Calculated properties

Crystal & Symmetry & Method & Effective mass of electrons [m_0] \\
\hline
Ba3RhO5 & P4/mbm, #127 & r2SCAN meta-GGA & 3.10 \\
LaAuO2 & R-3m, #166 & r2SCAN meta-GGA & 0.48 \\
YCdIO6 & P-31c, #163 & r2SCAN meta-GGA & 0.42 \\
YAgSe2 & P3m1, #156 & r2SCAN+rVV10 & 0.88 \\
CsRbAuCl & R3m, #160 & r2SCAN+rVV10 & 0.46 \\
Sr3LaMn2Ti2O12 & R-3m, #166 & r2SCAN+U & 2.00 \\
RbMnPO4 & P21, #4 & r2SCAN+U & 0.51 \\
C16H13CuIN2P & P-1, #2 & r2SCAN+rVV10 & 6.40 \\
Co3Mn3Nb2O16 & P1, #1 & r2SCAN+U & 7.10 \\
Rb2NpSnSe4 & P2/m, #10 & r2SCAN+rVV10 & 6.40 \\
FeGeSi30 & P1 & r2SCAN meta-GGA & 1.10 \\
Rh2SeSBr2 & Cm, #8 & r2SCAN+rVV10 & 0.50 \\
Na4In3RuO8 & R-3m, #166 & r2SCAN meta-GGA & 0.81 \\
LiAlGeS4 & I-4, #82 & r2SCAN meta-GGA & 0.80 \\
Ba6Rh2AsBr3 & C2/m, #12 & r2SCAN+rVV10 & 1.50 \\
AuAsTe & Pca21, #29 & r2SCAN+rVV10 & 0.27 \\